Crystal  Theory  Remark  Rate constant k(25 °C) per path for terrace hops [s⁻¹]  Rate constant k(100 °C) per path for terrace hops [s⁻¹]  Rate constant k(250 °C) per path for terrace hops [s⁻¹]  Rate constant k(400 °C) per path for terrace hops [s⁻¹]
single Ta atom adsorbed at an A-type, square-microfaceted step of Ru(0001)  transition-state theory on r²SCAN+rVV10 with PBEsol's prefactor  this method missed its lab check on barriers; the slab's magnetism may be an artefact  6800  350000  3e+07  3.6e+08